{"compound": "tetragonal Sc4SbTe3", "space_group": "I4/mmm, #139", "method": "r²SCAN", "a-axis plasma energy [eV]": 4.6, "ω_p (E ∥ c) [eV]": 2.6}
{"compound": "hexagonal CaGa2", "space_group": "P63/mmc, #194", "method": "r²SCAN", "plasma energy ħω_p [eV]": 1.9, "RMS Fermi speed [×10⁶ m/s]": 0.59, "electron–phonon coupling-weighted log-average phonon energy ħω_log [meV]": 16, "ħω̄_2 [meV]": 19, "λ⟨(ħω)²⟩ [meV²]": 34, "phonon energy at 50% of the integrated e-ph coupling strength λ [meV]": 17}
{"compound": "orthorhombic CaMg2Au", "space_group": "Cmcm, #63", "method": "r²SCAN", "a-axis plasma energy [eV]": 5.2, "ω_p (E ∥ b) [eV]": 3.9, "ω_p (E ∥ c) [eV]": 4.9}
{"compound": "tetragonal Cu2PSe4", "space_group": "I-42m, #121", "method": "r²SCAN", "a-axis plasma energy [eV]": 2.4, "ω_p (E ∥ c) [eV]": 2.4}
{"compound": "G-phase Ti6Ni7Al16", "method": "r²SCAN", "plasma energy ħω_p [eV]": 2.4, "RMS Fermi speed [×10⁶ m/s]": 0.33, "density of states at the Fermi level for both spins [per eV per atom]": 0.29, "electron-phonon coupling strength": 0.30, "transport electron-phonon coupling constant": 0.29, "phonon energy ħω where cumulative λ_tr(ω) reaches λ_tr/2 [meV]": 19}
{"compound": "rhombohedral Ti4C3N", "space_group": "R-3m, #166", "method": "r²SCAN", "plasma energy ħω_p [eV]": 4.4, "RMS Fermi speed [×10⁶ m/s]": 0.67, "electron–phonon coupling-weighted log-average phonon energy ħω_log [meV]": 46, "ħω̄_2 [meV]": 55, "λ⟨(ħω)²⟩ [meV²]": 770, "phonon energy at 50% of the integrated e-ph coupling strength λ [meV]": 46}
{"compound": "orthorhombic Sr4Pd5P5", "space_group": "Cmcm, #63", "method": "PBEsol", "a-axis plasma energy [eV]": 4.2, "ω_p (E ∥ b) [eV]": 2.7, "ω_p (E ∥ c) [eV]": 2.3}
{"compound": "SrSnP", "space_group": "P4/nmm", "method": "r²SCAN", "a-axis plasma energy [eV]": 4.9, "ω_p (E ∥ c) [eV]": 1.8}